First-principles data

1. aluminum antimonide (AlSb), Ta at the Al position (Ta_Al), charge q = 0, 2S = 2: PBEsol (partly with r2SCAN force constants) + T-matrix and Boltzmann transport (remark: the same calculation in r2SCAN missed its lab check; leaves out scattering by the defect's spin or reorientation) critical defect density nc for a 10% loss of lattice thermal conductivity (LTC) at room temperature 3.2e+18 per cm³, critical defect density nc for a 50% loss of lattice thermal conductivity (LTC) at room temperature 6.3e+19 per cm³